First-principles data

formula & symmetry & theory & remark & ΔE relative to Cmcm [meV atom⁻¹] \\
\hline
rock salt vanadium carbide & Fm$\bar{3}$m, no. 225 & RPA@r²SCAN & doubtful: it includes the strain energy of another functional's geometry & -498.5 \\
tetragonal scandium disilicide & I4/mmm, no. 139 & PET-OMat-S (machine-learned potential) & - & 226.3 \\
hexagonal AlCu & P$\bar{6}$m2, no. 187 & PET-OMat-S (machine-learned potential) & - & 133.0 \\